First-principles data

formula  symmetry  observed  method  E$_{form}$ [eV/atom]
ZrHSe  P$\bar{6}$m2  -  r2SCAN+rVV10  -1.04
Zr$_{5}$CdP$_{4}$  P$\bar{3}$m1  -  r²SCAN  -1.21
NaHoTi$_{2}$O$_{6}$  P2$_{1}$/m  -  r²SCAN  -3.34
LiHgB$_{3}$O$_{6}$  P$\bar{1}$  -  HSE  -2.09
CaSn$_{2}$P$_{2}$  R$\bar{3}$m  -  r²SCAN  -0.59
zeta-V$_{2}$O$_{5}$  -  V2O5 (Pmmn): formation enthalpy -373 kcal/mol (298 K)  r²SCAN  -2.44
Ca$_{2}$N  P6$_{3}$/mmc  -  r2SCAN+rVV10  -0.92
Ni$_{3}$ZnGaSi  P$\bar{6}$m2  -  r²SCAN  -0.33
P2-NaCoO2  P63/mmc  -  r2SCAN+U  -1.52
Mn$_{2}$AuHg  Fm$\bar{3}$m  -  r²SCAN  -0.15
Pb(SCN)Cl  C2/m  -  r²SCAN  -0.36
HfGeTe  P4/nmm  -  r²SCAN  -0.73
Cu$_{3}$Cl$_{4}$  I$\bar{4}$2m  -  r²SCAN  -0.69
AgSnSeI  P3m1  -  r²SCAN  -0.33
BaSrNH  P3m1  -  r2SCAN+rVV10  -0.76
Rb$_{5}$TaCu$_{2}$P$_{4}$  P$\bar{1}$  -  r²SCAN  -0.50
Hg$_{2}$BrF$_{3}$  Cm  -  HSE06+D3  -1.21
SbF$_{3}$  C222$_{1}$  SbF3 (orthorhombic, Ama2): formation enthalpy -915.5 kJ/mol (298 K)  r2SCAN+rVV10  -2.49
Ca$_{2}$WO$_{5}$  P2$_{1}$/c  -  r²SCAN  -2.96
Li$_{7}$Rh  Fm$\bar{3}$m  -  GGA-PBEsol  0.01
LiCuAl5  P4/mmm  -  r²SCAN  -0.11
Hf$_{6}$CoBi$_{2}$  P$\bar{6}$2m  -  r²SCAN  -0.27
NbOBr$_{2}$F  Imm2  -  rev-vdW-DF2  -1.94
Li$_{2}$HgB$_{2}$  P6$_{3}$/mmc  -  r2SCAN+rVV10  -0.21